With r²SCAN, we obtain for Ga4Ir2RhBa [R-3m] a resistivity times mean free path along worst axis of 48.5 ×10⁻¹⁶ Ω m². With r2SCAN+U, we obtain for CuNa4PoO6 [C2/c] a net magnetic moment of 0.08 μB/atom. Calculations on Zn4Dy8Ba5O21 [I4/m] with r²SCAN yield a bulk over shear modulus of 2.14, a longitudinal sound speed of 5.23 km/s, a transverse sound speed of 2.80 km/s, a mean sound speed of 3.13 km/s, a Debye temperature of 385 K and a minimum lattice thermal conductivity of 1.0 W/(m K). With r2SCAN+rVV10, we obtain for Al5Sb3Po3 [Pmm2] a mean electron effective mass of 0.19 m_e.